r2SCAN + T-matrix and Boltzmann transport run on 3C-SiC (F-43m), B incorporated on the C sublattice (B_{C}), defect charge -1, carrier-phonon scattering not included (remark: this method missed its lab check on dopants that give free carriers; the defect's scattering is probably a little low; the change in the bonds probably reaches beyond the atoms calculated) finished: defect density threshold for 10% suppression of κph at T = 300 K = 1.1e+20 cm⁻³
HSE06 (partly with r2SCAN force constants) + T-matrix and Boltzmann transport run on zinc-blende InP (F-43m), Cu on In's site, charge -2, no free-carrier scattering (remark: the same calculation in r2SCAN missed its lab check on dopants that give free carriers; the defect's scattering is probably a little low; the change in the bonds probably reaches beyond the atoms calculated) finished: defect density threshold for 10% suppression of κph at T = 300 K = 1.4e+19 cm⁻³, defect density threshold for 50% suppression of κph at T = 300 K = 2.1e+20 cm⁻³
HSE06 (partly with r2SCAN force constants) + T-matrix and Boltzmann transport run on wurtzite BeO, N incorporated on the O sublattice (N_{O}), neutral spin-1/2 center, direction-averaged (remark: the same calculation in r2SCAN missed its lab check; leaves out scattering by the defect's spin or reorientation) finished: defect density threshold for 10% suppression of κph at T = 300 K = 1.2e+19 cm⁻³, defect density threshold for 50% suppression of κph at T = 300 K = 1.5e+20 cm⁻³
PBEsol (partly with r2SCAN force constants) + T-matrix and Boltzmann transport run on zinc-blende Ge0.5Si0.5, interstitial O atom (O_{i}), modeled as ordered, uncharged defect (remark: the same calculation in r2SCAN missed its lab check; from a small supercell, whose images affect the defect strongly; the real, disordered material conducts heat much less well; rough, as an atom is too loosely held to be harmonic) finished: defect density threshold for 10% suppression of κph at T = 300 K = 1.1e+19 cm⁻³, defect density threshold for 50% suppression of κph at T = 300 K = 1.6e+20 cm⁻³
PBEsol (partly with r2SCAN force constants) + T-matrix and Boltzmann transport run on wurtzite AlN, C incorporated on the Al sublattice (C_{Al}), charge state +1, free-carrier scattering neglected, directionally averaged (remark: the same calculation in r2SCAN missed its lab check on dopants that give free carriers; the defect's scattering is probably a little low) finished: defect density threshold for 10% suppression of κph at T = 300 K = 2e+19 cm⁻³, defect density threshold for 50% suppression of κph at T = 300 K = 3.2e+20 cm⁻³
HSE06 (partly with r2SCAN force constants) + T-matrix and Boltzmann transport run on β-Si3N4, P incorporated on the Si sublattice (P_{Si}), charge state -1, off-site P (interstitial–vacancy-like), free-carrier scattering neglected, directionally averaged (remark: the same calculation in r2SCAN missed its lab check on dopants that give free carriers; the defect's scattering is probably a little low; this method makes the pure crystal's conductivity far too high; a defect's relative effect may be much too large) finished: defect density threshold for 10% suppression of κph at T = 300 K = 8.8e+18 cm⁻³, defect density threshold for 50% suppression of κph at T = 300 K = 1.3e+20 cm⁻³
PBEsol (partly with r2SCAN force constants) + T-matrix and Boltzmann transport run on monoclinic HfO2 (P2_1/c), P incorporated on the Hf sublattice (P_{Hf}), charge state -1, off-center P, phonon-carrier scattering neglected, directionally averaged (remark: the same calculation in r2SCAN missed its lab check on dopants that give free carriers; the defect's scattering is probably a little low; the host's anharmonic force constants fit less well than usual) finished: defect density threshold for 10% suppression of κph at T = 300 K = 5.7e+19 cm⁻³, defect density threshold for 50% suppression of κph at T = 300 K = 8.7e+20 cm⁻³
r2SCAN + T-matrix and Boltzmann transport run on bixbyite In2O3 (Ia-3), Sc incorporated on the In sublattice (Sc_{In}), C2 site of the In sublattice, no net charge (remark: this method missed its lab check) finished: defect density threshold for 10% suppression of κph at T = 300 K = 3.8e+20 cm⁻³
PBEsol (partly with r2SCAN force constants) + T-matrix and Boltzmann transport run on diamond (C), substitutional Zn dopant (Zn_{C}), defect charge -2, carrier-phonon scattering not included (remark: the same calculation in r2SCAN missed its lab check on dopants that give free carriers; from a small supercell, whose images affect the defect strongly) finished: defect density threshold for 10% suppression of κph at T = 300 K = 1.4e+18 cm⁻³, defect density threshold for 50% suppression of κph at T = 300 K = 2.2e+19 cm⁻³
r2SCAN + T-matrix and Boltzmann transport run on c-Si, substitutional Br dopant (Br_{Si}), defect charge +1, carrier-phonon scattering not included (remark: this method missed its lab check on dopants that give free carriers; rough, as its electronic state depends on the k-points) finished: defect density threshold for 10% suppression of κph at T = 300 K = 2.2e+18 cm⁻³, defect density threshold for 50% suppression of κph at T = 300 K = 4.9e+19 cm⁻³
PBEsol (partly with r2SCAN force constants) + T-matrix and Boltzmann transport run on wurtzite GaN (P63mc), Si on N's site, charge -1, no free-carrier scattering, averaged over directions (remark: the same calculation in r2SCAN missed its lab check on dopants that give free carriers; the defect's scattering is probably a little low; the change in the bonds probably reaches beyond the atoms calculated) finished: defect density threshold for 10% suppression of κph at T = 300 K = 7.5e+18 cm⁻³, defect density threshold for 50% suppression of κph at T = 300 K = 1.1e+20 cm⁻³
PBEsol (partly with r2SCAN force constants) + T-matrix and Boltzmann transport run on beta-Ga2O3 (C2/m), S incorporated on the O sublattice (S_{O}), triply coordinated O position with two of its neighbors octahedral Ga, uncharged defect, mean over directions (remark: the same calculation in r2SCAN missed its lab check) finished: defect density threshold for 10% suppression of κph at T = 300 K = 1.6e+20 cm⁻³
HSE06 (partly with r2SCAN force constants) + T-matrix and Boltzmann transport run on zinc-blende GaAs (F-43m), interstitial B atom (B_{i}), defect charge +1, carrier-phonon scattering not included (remark: the same calculation in r2SCAN missed its lab check on dopants that give free carriers; the defect's scattering is probably a little low; from a small supercell, whose images affect the defect strongly) finished: defect density threshold for 10% suppression of κph at T = 300 K = 6.5e+18 cm⁻³, defect density threshold for 50% suppression of κph at T = 300 K = 1.1e+20 cm⁻³
r2SCAN + T-matrix and Boltzmann transport run on MgO (Fm-3m), interstitial Fe atom (Fe_{i}), charge state +2, 4 unpaired electrons, free-carrier scattering neglected (remark: this method missed its lab check on dopants that give free carriers; the defect's scattering is probably a little low; leaves out scattering by the defect's spin or reorientation; rough, as an atom is too loosely held to be harmonic) finished: defect density threshold for 10% suppression of κph at T = 300 K = 1.2e+19 cm⁻³, defect density threshold for 50% suppression of κph at T = 300 K = 1.4e+20 cm⁻³
PBEsol (partly with r2SCAN force constants) + T-matrix and Boltzmann transport run on diamond-cubic Ge, interstitial Si atom (Si_{i}), defect charge +2, carrier-phonon scattering not included (remark: the same calculation in r2SCAN missed its lab check on dopants that give free carriers; from a small supercell, whose images affect the defect strongly; the host's gap nearly or wholly closes in this functional) finished: defect density threshold for 10% suppression of κph at T = 300 K = 2.1e+19 cm⁻³, defect density threshold for 50% suppression of κph at T = 300 K = 5.3e+20 cm⁻³
PBEsol (partly with r2SCAN force constants) + T-matrix and Boltzmann transport run on ZnInGaO4 (R3m), Ge incorporated on the Ga sublattice (Ge_{Ga}), ordered host, defect charge +1, carrier scattering of phonons omitted, direction-averaged (remark: the same calculation in r2SCAN missed its lab check on dopants that give free carriers; the defect's scattering is probably a little low; the real, disordered material conducts heat much less well) finished: defect density threshold for 10% suppression of κph at T = 300 K = 6.7e+20 cm⁻³
r2SCAN + T-matrix and Boltzmann transport run on BN (F-43m), interstitial O atom (O_{i}), defect charge -2, carrier-phonon scattering not included (remark: this method missed its lab check on dopants that give free carriers; the defect's scattering is probably a little low) finished: defect density threshold for 10% suppression of κph at T = 300 K = 3.1e+18 cm⁻³, defect density threshold for 50% suppression of κph at T = 300 K = 4.4e+19 cm⁻³
HSE06 (partly with r2SCAN force constants) + T-matrix and Boltzmann transport run on wurtzite ZnO (P63mc), H on O's site, charge +1, no free-carrier scattering, averaged over directions (remark: the same calculation in r2SCAN missed its lab check on dopants that give free carriers; the defect's scattering is probably a little low; rough, as an atom is too loosely held to be harmonic) finished: defect density threshold for 10% suppression of κph at T = 300 K = 7.2e+18 cm⁻³, defect density threshold for 50% suppression of κph at T = 300 K = 1.2e+20 cm⁻³
PBEsol (partly with r2SCAN force constants) + T-matrix and Boltzmann transport run on α-Al2O3 (R-3c), interstitial As atom (As_{i}), charge state +3, free-carrier scattering neglected, directionally averaged (remark: the same calculation in r2SCAN missed its lab check on dopants that give free carriers; the defect's scattering is probably a little low) finished: defect density threshold for 10% suppression of κph at T = 300 K = 1.6e+19 cm⁻³, defect density threshold for 50% suppression of κph at T = 300 K = 2.6e+20 cm⁻³
HSE06 (partly with r2SCAN force constants) + T-matrix and Boltzmann transport run on zinc-blende GaP, S incorporated on the P sublattice (S_{P}), defect charge +1, carrier-phonon scattering not included (remark: the same calculation in r2SCAN missed its lab check on dopants that give free carriers; the defect's scattering is probably a little low) finished: defect density threshold for 10% suppression of κph at T = 300 K = 3.2e+19 cm⁻³, defect density threshold for 50% suppression of κph at T = 300 K = 4.9e+20 cm⁻³